First-principles data

[r2SCAN] amorphous InGaZnO4 (cooled at 3 K/ps), O atom (neighbours Ga at 1.83 Å (which has 4 O), Zn at 1.89 Å (4 O), Ga at 2.00 Å (4 O), In at 2.65 Å (6 O); 2.06 Å from the defect) at an O vacancy (charge +2; the missing O was bonded to 2 Ga and 1 Zn; nearest metals Ga at 1.9 Å, Zn at 1.9 Å, Ga at 2.0 Å, Zn at 3.2 Å and Zn at 3.3 Å) (remark: such values missed their lab check; a learned potential made the glass): ¹⁷O quadrupolar coupling constant C_Q = 4.71 MHz, EFG asymmetry parameter η = 0.63
[HSE06 on r²SCAN geometries] amorphous 2:1:2 indium-gallium-zinc oxide, O atom (bonded to 1 In, 1 Ga and 1 Zn; 2.77 Å from the defect) at interstitial H (charge -1; as a hydroxyl; nearest metals Zn at 2.3 Å, In at 2.5 Å, Zn at 2.5 Å, In at 2.6 Å and Ga at 2.7 Å) (remark: such values missed their lab check; a learned potential made the glass; it may ionize in a larger cell; metals trap two of the electrons, and in HSE06 such forms are almost never as stable as charge +1; includes a lasting rearrangement of the glass): ¹⁷O quadrupolar coupling constant C_Q = 5.54 MHz
[LAK on r²SCAN geometries] In-Zn-O in the amorphous phase (In:Zn at. ratio 5:1), O atom (bonded to 3 In; 2.73 Å from the defect) at interstitial H (charge -1; as H on metal; nearest metals Zn at 1.6 Å, In at 1.9 Å, In at 2.9 Å, Zn at 3.1 Å and In at 3.5 Å) (remark: such values missed their lab check; a learned potential made the glass; usually not the lowest form at this charge): ¹⁷O quadrupolar coupling constant C_Q = 3.18 MHz
[r2SCAN] amorphous 3:1:1 indium-gallium-zinc oxide, O atom (bonded to 4 In at 2.14 to 2.30 Å), defect-free, quenched sample 2 (remark: such values missed their lab check; a learned potential made the glass): ¹⁷O quadrupolar coupling constant C_Q = -1.43 MHz, EFG asymmetry parameter η = 0.63
[r2SCAN] In-Zn-O in the amorphous phase (In:Zn at. ratio 1:3), O atom (bonded to 1 In and 2 Zn; 3.11 Å from the defect) at an O vacancy (charge +2; the missing O was bonded to 1 In and 3 Zn; nearest metals Zn at 2.0 Å, Zn at 2.3 Å, In at 2.6 Å, Zn at 2.7 Å and Zn at 3.3 Å) (remark: such values missed their lab check; a learned potential made the glass; the sign means little, as η is near 1): ¹⁷O quadrupolar coupling constant C_Q = 2.89 MHz, EFG asymmetry parameter η = 0.99
[LAK on r²SCAN geometries] amorphous In-Ga-Zn oxide (In:Ga:Zn = 2:1:1), O atom (bonded to 3 In; to 4 In without the defect; 2.96 Å from the defect) at interstitial H (charge -1; as H on metal; nearest metals In at 1.7 Å, In at 2.1 Å, Zn at 2.5 Å, In at 3.2 Å and In at 3.4 Å) (remark: such values missed their lab check; a learned potential made the glass; usually not the lowest form at this charge; includes a lasting rearrangement of the glass): ¹⁷O quadrupolar coupling constant C_Q = 5.53 MHz
[HSE06 on r²SCAN geometries] amorphous Ga₂O₃, O atom (bonded to 4 Ga; 2.82 Å from the defect) at an O vacancy (charge +2; the missing O was bonded to 3 Ga; nearest metals Ga at 1.9 Å, Ga at 2.1 Å, Ga at 2.3 Å, Ga at 3.0 Å and Ga at 3.1 Å) (remark: such values missed their lab check; a learned potential made the glass; includes a lasting rearrangement of the glass): ¹⁷O quadrupolar coupling constant C_Q = -3.77 MHz
[r2SCAN] amorphous In-Ga-Zn oxide (In:Ga:Zn = 10:1:1), O atom (bonded to 4 In; 2.69 Å from the defect) at interstitial H (charge -1; as H on metal; nearest metals In at 1.8 Å, In at 2.7 Å, In at 2.7 Å, In at 3.1 Å and In at 3.1 Å) (remark: such values missed their lab check; a learned potential made the glass; usually not the lowest form at this charge): ¹⁷O quadrupolar coupling constant C_Q = 2.02 MHz, EFG asymmetry parameter η = 0.86
[r2SCAN] In-Zn-O in the amorphous phase (In:Zn at. ratio 1:5), O atom (neighbours Zn at 1.90 Å (which has 3 O), Zn at 1.92 Å (4 O), Zn at 2.01 Å (4 O), Zn at 2.04 Å (4 O); 2.4 Å from the defect) at an O vacancy (charge +2; the missing O was bonded to 4 Zn; nearest metals Zn at 1.9 Å, Zn at 2.3 Å, Zn at 2.3 Å, Zn at 2.6 Å and Zn at 3.1 Å) (remark: such values missed their lab check; a learned potential made the glass): ¹⁷O quadrupolar coupling constant C_Q = -2.01 MHz, EFG asymmetry parameter η = 0.69
[LAK on r²SCAN geometries] Ga-Zn-O in the amorphous phase (Ga:Zn at. ratio 5:1), O atom (bonded to 2 Ga and 1 Zn; 2.98 Å from the defect) at interstitial H (charge +1; as a hydroxyl; nearest metals Ga at 2.4 Å, Zn at 2.4 Å, Ga at 2.6 Å, Ga at 3.1 Å and Ga at 3.2 Å) (remark: such values missed their lab check; a learned potential made the glass; the sign means little, as η is near 1): ¹⁷O quadrupolar coupling constant C_Q = -4.75 MHz
[r2SCAN] amorphous In-Ga-Zn oxide (In:Ga:Zn = 1:3:2), O atom (bonded to 2 In, 1 Ga and 1 Zn; 2.62 Å from the defect) at interstitial H (charge -1; as H on metal; nearest metals In at 1.8 Å, Zn at 2.2 Å, Zn at 2.9 Å, Zn at 2.9 Å and Ga at 3.1 Å) (remark: such values missed their lab check; a learned potential made the glass; usually not the lowest form at this charge; includes a lasting rearrangement of the glass): ¹⁷O quadrupolar coupling constant C_Q = 3.10 MHz, EFG asymmetry parameter η = 0.82
[HSE06 on r²SCAN geometries] Ga-Zn-O in the amorphous phase (Ga:Zn at. ratio 2:1), O atom (bonded to 1 Ga and 2 Zn; 3.89 Å from the defect) at interstitial H (charge +1; as a hydroxyl; nearest metals Ga at 2.4 Å, Zn at 2.5 Å, Ga at 2.7 Å, Ga at 2.8 Å and Zn at 2.8 Å) (remark: such values missed their lab check; a learned potential made the glass; the sign means little, as η is near 1): ¹⁷O quadrupolar coupling constant C_Q = -4.56 MHz
[r2SCAN] amorphous In2O3, O atom (bonded to 3 In; 3.37 Å from the defect) at an O vacancy holding two H (charge +2; as one H on metal and a hydroxyl; the missing O was bonded to 4 In; nearest metals In at 2.0 Å, In at 2.3 Å, In at 2.4 Å, In at 3.0 Å and In at 3.7 Å) (remark: such values missed their lab check; a learned potential made the glass): ¹⁷O quadrupolar coupling constant C_Q = 3.19 MHz, EFG asymmetry parameter η = 0.70
[r2SCAN] amorphous In-Ga-Zn oxide (In:Ga:Zn = 5:1:6), O atom (bonded to 1 Ga and 3 Zn at 1.86 to 2.27 Å), defect-free, quenched sample 1 (remark: such values missed their lab check; a learned potential made the glass): ¹⁷O quadrupolar coupling constant C_Q = 2.74 MHz, EFG asymmetry parameter η = 0.49
[LAK on r²SCAN geometries] amorphous In-Ga oxide (In:Ga = 3:1), O atom (bonded to 2 In and 1 Ga; to 2 In and 2 Ga without the defect; 2.46 Å from the defect) at an O vacancy holding one H (charge +1; as H on metal; the missing O was bonded to 3 In and 1 Ga; nearest metals Ga at 1.8 Å, In at 2.3 Å, In at 2.4 Å, In at 2.8 Å and In at 3.7 Å) (remark: such values missed their lab check; a learned potential made the glass): ¹⁷O quadrupolar coupling constant C_Q = 5.18 MHz
[LAK on r²SCAN geometries] amorphous 2:1:3 indium-gallium-zinc oxide, O atom (of a hydroxyl; neighbours Zn at 2.00 Å (which has 4 O), In at 2.14 Å (5 O), In at 2.15 Å (5 O); H at 0.980 Å; 0.98 Å from the defect) at an O vacancy holding two H (charge +2; as one H on metal and a hydroxyl; the missing O was bonded to 1 In and 3 Zn; nearest metals Zn at 1.7 Å, Zn at 2.2 Å, Zn at 2.2 Å, In at 2.5 Å and Zn at 3.0 Å) (remark: such values missed their lab check; a learned potential made the glass): ¹⁷O quadrupolar coupling constant C_Q = -5.89 MHz, EFG asymmetry parameter η = 0.11
[HSE06 on r²SCAN geometries] amorphous 3:1:2 indium-gallium-zinc oxide, O atom (bonded to 2 In and 2 Zn; 3.05 Å from the defect) at interstitial H (charge -1; as a hydroxyl; nearest metals Ga at 2.5 Å, In at 2.8 Å, Zn at 2.8 Å, Zn at 3.2 Å and Ga at 3.3 Å) (remark: such values missed their lab check; a learned potential made the glass; it may ionize in a larger cell; metals trap two of the electrons, and in HSE06 such forms are almost never as stable as charge +1): ¹⁷O quadrupolar coupling constant C_Q = -2.27 MHz
[HSE06 on r²SCAN geometries] amorphous 5:1:3 indium-gallium-zinc oxide, O atom (bonded to 2 In and 1 Ga; 1.57 Å from the defect) at interstitial H (charge -1; as a hydroxyl; nearest metals Zn at 2.5 Å, Zn at 2.6 Å, Zn at 2.6 Å, In at 2.9 Å and In at 2.9 Å) (remark: such values missed their lab check; a learned potential made the glass; metals trap two of the electrons, and in HSE06 such forms are almost never as stable as charge +1; includes a lasting rearrangement of the glass; the sign means little, as η is near 1): ¹⁷O quadrupolar coupling constant C_Q = 3.63 MHz
[r²SCAN with semicore states] amorphous 1:4:1 indium-gallium-zinc oxide, O atom (bonded to 3 Ga at 1.80 to 1.93 Å), defect-free, quenched sample 2 (remark: such values missed their lab check; a learned potential made the glass): ¹⁷O quadrupolar coupling constant C_Q = 4.13 MHz
[r2SCAN] amorphous In-Ga-Zn oxide (In:Ga:Zn = 4:1:1), O atom (bonded to 3 In and 1 Zn; 2.68 Å from the defect) at an O vacancy holding one H (charge +1; as H on metal; the missing O was bonded to 3 In and 1 Ga; nearest metals In at 2.1 Å, Ga at 2.2 Å, In at 2.3 Å, In at 2.7 Å and Zn at 3.0 Å) (remark: such values missed their lab check; a learned potential made the glass): ¹⁷O quadrupolar coupling constant C_Q = 2.27 MHz, EFG asymmetry parameter η = 0.86
[LAK on r²SCAN geometries] amorphous In-Zn oxide (In:Zn = 1:2), O atom (neighbours Zn at 2.02 Å (which has 4 O), Zn at 2.06 Å (4 O), Zn at 2.08 Å (4 O), In at 2.13 Å (5 O); 2.32 Å from the defect) at an O vacancy (charge +2; the missing O was bonded to 3 In and 2 Zn; nearest metals Zn at 2.2 Å, In at 2.4 Å, In at 2.4 Å, Zn at 2.4 Å and In at 2.6 Å) (remark: such values missed their lab check; a learned potential made the glass): ¹⁷O quadrupolar coupling constant C_Q = 3.28 MHz, EFG asymmetry parameter η = 0.58
[LAK on r²SCAN geometries] In-Ga-O in the amorphous phase (In:Ga at. ratio 1:1), O atom (bonded to 2 In and 1 Ga; 1.73 Å from the defect) at interstitial H (charge +1; as a hydroxyl; nearest metals In at 2.7 Å, Ga at 2.7 Å, In at 2.7 Å, Ga at 2.8 Å and In at 2.9 Å) (remark: such values missed their lab check; a learned potential made the glass; includes a lasting rearrangement of the glass): ¹⁷O quadrupolar coupling constant C_Q = 4.19 MHz
[LAK on r²SCAN geometries] amorphous In-Ga oxide (In:Ga = 2:1), O atom (bonded to 1 In and 3 Ga; 3.07 Å from the defect) at interstitial H (charge +1; as a hydroxyl; nearest metals Ga at 2.5 Å, Ga at 2.6 Å, Ga at 2.6 Å, In at 2.8 Å and In at 2.9 Å) (remark: such values missed their lab check; a learned potential made the glass): ¹⁷O quadrupolar coupling constant C_Q = 2.30 MHz
[HSE06 on r²SCAN geometries] In-Ga-O in the amorphous phase (In:Ga at. ratio 1:5), O atom (bonded to 3 Ga; 3.55 Å from the defect) at interstitial H (charge +1; as a hydroxyl; nearest metals Ga at 2.4 Å, Ga at 2.5 Å, In at 2.7 Å, Ga at 2.8 Å and Ga at 3.0 Å) (remark: such values missed their lab check; a learned potential made the glass): ¹⁷O quadrupolar coupling constant C_Q = 5.06 MHz